DFT-r2SCAN gives cubic GaNiCoMg (F-43m) an atomic volume of 12.6 Å³ per atom. r2SCAN+rVV10 predicts that UHBr2 (R3m) has an atomic volume of 24.0 Å³ per atom. DFT-r2SCAN gives monoclinic Rb2AgC2O6 (C2/m) an atomic volume of 16.0 Å³ per atom. r2SCAN+rVV10 predicts that Tl3U2NpTe6 (C2/m) has an atomic volume of 35.6 Å³ per atom. DFT-r2SCAN predicts that monoclinic Sn6EuNa8 (P21/m) has an atomic volume of 31.4 Å³ per atom. r2SCAN+U+rVV10 gives trigonal Mn2KCs3Cl8 (P-3m1) an atomic volume of 33.6 Å³ per atom. DFT-r2SCAN gives Y2ZrAl (Imm2) an atomic volume of 25.8 Å³ per atom. DFT-r2SCAN predicts that IrGaGe (F-43m) has an atomic volume of 17.1 Å³ per atom.